Relaxed structures from a DFT study of Rh(EtCp)(chd) adsorbed on Rh(211) precovered with 7.3 CO per nm²

They can include metastable forms and reference structures, such as a clean host or a free molecule. Learned potentials proposed many of the starting structures, and made any amorphous part.

A slab (C26H17O13Rh121), relaxed in rev-vdW-DF2 with the first 60 atoms held:
177
Lattice="13.4753 0 0 -2.6951 13.2031 0 0 0 30" pbc="T T F"
Rh 6.738 0 6
Rh -0.27 1.32 6
Rh 6.199 2.641 6
Rh -0.808 3.961 6
Rh 5.66 5.281 6
Rh -1.347 6.601 6
Rh 5.121 7.922 6
Rh -1.887 9.242 6
Rh 4.582 10.562 6
Rh -2.426 11.883 6
Rh 2.156 0.44 6.778
Rh 8.624 1.76 6.778
Rh 1.617 3.081 6.778
Rh 8.085 4.401 6.778
Rh 1.078 5.721 6.778
Rh 7.546 7.042 6.778
Rh 0.539 8.362 6.778
Rh 7.007 9.682 6.778
Rh 0 11.002 6.778
Rh 6.468 12.323 6.778
Rh 11.05 0.88 7.556
Rh 4.043 2.2 7.556
Rh 10.511 3.521 7.556
Rh 3.504 4.841 7.556
Rh 9.972 6.161 7.556
Rh 2.965 7.482 7.556
Rh 9.433 8.802 7.556
Rh 2.426 10.122 7.556
Rh 8.894 11.443 7.556
Rh 1.887 12.763 7.556
Rh 0 0 8.334
Rh 6.468 1.32 8.334
Rh -0.539 2.641 8.334
Rh 5.929 3.961 8.334
Rh -1.078 5.281 8.334
Rh 5.39 6.601 8.334
Rh -1.617 7.922 8.334
Rh 4.851 9.242 8.334
Rh -2.156 10.562 8.334
Rh 4.312 11.883 8.334
Rh 8.894 0.44 9.112
Rh 1.887 1.76 9.112
Rh 8.355 3.081 9.112
Rh 1.347 4.401 9.112
Rh 7.816 5.721 9.112
Rh 0.808 7.042 9.112
Rh 7.277 8.362 9.112
Rh 0.27 9.682 9.112
Rh 6.738 11.002 9.112
Rh -0.269 12.323 9.112
Rh 4.312 0.88 9.89
Rh 10.78 2.2 9.89
Rh 3.773 3.521 9.89
Rh 10.241 4.841 9.89
Rh 3.234 6.161 9.89
Rh 9.702 7.482 9.89
Rh 2.695 8.802 9.89
Rh 9.163 10.122 9.89
Rh 2.156 11.443 9.89
Rh 8.624 12.763 9.89
Rh 6.191 2.627 10.646
Rh 12.659 3.956 10.638
Rh 5.643 5.276 10.628
Rh 12.112 6.602 10.648
Rh 5.112 7.931 10.644
Rh 11.581 9.246 10.65
Rh 4.577 10.568 10.649
Rh 4.037 13.198 10.649
Rh 13.197 1.311 10.656
Rh 11.042 11.888 10.658
Rh 2.137 0.44 11.432
Rh 8.611 1.748 11.422
Rh 1.598 3.068 11.412
Rh 8.078 4.388 11.393
Rh 1.059 5.73 11.404
Rh 7.533 7.044 11.395
Rh 0.525 8.356 11.423
Rh 6.989 9.689 11.422
Rh -0.036 10.997 11.424
Rh 6.439 12.319 11.432
Rh 11.045 0.875 12.221
Rh 4.053 2.207 12.219
Rh 10.518 3.506 12.185
Rh 3.513 4.84 12.202
Rh 9.984 6.162 12.181
Rh 2.972 7.478 12.201
Rh 9.433 8.811 12.185
Rh 2.411 10.116 12.195
Rh 8.88 11.453 12.214
Rh 1.873 12.761 12.205
Rh 5.393 6.583 12.949
Rh -0.545 2.665 12.989
Rh 5.929 3.978 12.959
Rh 12.393 5.259 12.969
Rh 11.273 10.56 12.965
Rh 4.263 11.871 12.969
Rh 13.437 0.016 13.116
Rh 6.426 1.318 13.095
Rh 11.814 7.898 13.061
Rh 4.814 9.226 13.091
Rh 8.322 3.07 13.727
Rh 1.329 4.406 13.687
Rh 7.766 5.706 13.704
Rh 7.244 8.357 13.722
Rh 1.902 1.806 13.771
Rh 0.802 7.021 13.772
Rh 8.827 0.409 13.882
Rh 0.194 9.683 13.859
Rh 6.668 11 13.88
Rh -0.323 12.297 13.863
Rh 4.305 0.862 14.53
Rh 3.804 3.563 14.53
Rh 10.184 4.807 14.516
Rh 3.252 6.186 14.531
Rh 9.608 7.486 14.52
Rh 2.659 8.802 14.494
Rh 10.813 2.217 14.599
Rh 9.209 10.113 14.595
Rh 2.211 11.438 14.603
Rh 8.628 12.753 14.596
C 1.052 0.314 14.905
C 7.438 1.617 14.888
C -0.635 8.049 14.863
C 5.862 9.351 14.888
C -0.446 10.909 15.339
C 6.05 12.231 15.365
C 8.835 5.924 15.615
H 5.765 6.583 15.567
H 6.059 3.985 15.882
H -0.83 5.27 15.866
C 4.939 5.936 15.866
O 7.109 1.713 16.031
H -0.284 2.763 15.988
C 5.088 4.472 16.01
O -0.969 7.871 15.994
O 5.595 9.131 16.028
C 2.67 10.087 16.028
C 9.37 11.484 16.043
C 2.109 12.819 16.041
O 0.762 0.405 16.058
C 11.214 0.946 16.094
C 10.413 3.575 16.068
C 9.528 8.74 16.08
Rh 1.871 4.545 16.241
O -0.76 10.841 16.465
O 5.718 12.165 16.487
O 8.247 5.803 16.639
C 0.101 3.462 16.733
C -0.194 4.862 16.656
C 3.892 6.365 16.743
H 3.723 7.397 17.048
C 4.202 4.06 17.085
H 4.753 2.01 17.241
O 10.313 3.619 17.235
O 9.578 8.677 17.245
O 2.783 9.953 17.188
O 9.691 11.558 17.16
O 2.165 12.916 17.209
O 11.285 0.942 17.26
H 0.485 6.754 17.424
C 3.458 5.213 17.525
H 1.454 2.071 17.641
C 0.493 5.674 17.594
C 1.043 3.082 17.72
C 4.466 2.836 17.901
H 3.57 2.516 18.45
H 6.536 3.391 18.356
H 3.08 5.313 18.54
C 5.618 3.102 18.888
C 0.638 5.203 19.017
C 1.029 3.716 19.084
H 5.832 2.188 19.459
H -0.335 5.38 19.512
H 2.009 3.589 19.568
H 5.362 3.905 19.596
H 1.356 5.834 19.561
H 0.32 3.142 19.707
